When LiTm₇Ta₈C₁₆ (space group P1̄) is calculated with DFT-r2SCAN (remark: 4f moments left out), the magnetization M is 0.0 μB per atom.
When K3Nb(O2)4 (space group I-42m) is calculated with r2SCAN+rVV10, the magnetization M is 0.0 μB per atom.
We ran HSEsol on Cs₂HgIBr₃ (space group P2₁/m) and found that its magnetization M is 0.0 μB per atom.
We ran r2SCAN+rVV10 on MnRh7Se36Cl24 (space group P1) (remark: the magnetic order is undecided) and found that its magnetization M is 0.1 μB per atom.
When Sc₆Cu₂O (space group C2/m) is calculated with DFT-r2SCAN (remark: the magnetic order is undecided), the magnetization M is 0.1 μB per atom.
We ran DFT-r2SCAN on Pd4Ag3 (space group C2/m) and found that its magnetization M is 0.0 μB per atom.
When LaMgPd₂Al (space group P4/nmm) is calculated with DFT-r2SCAN, the magnetization M is 0.0 μB per atom.
When AgAl₃As₂Se₂ (space group P4̄m2) is calculated with DFT-HSE06, the magnetization M is 0.0 μB per atom.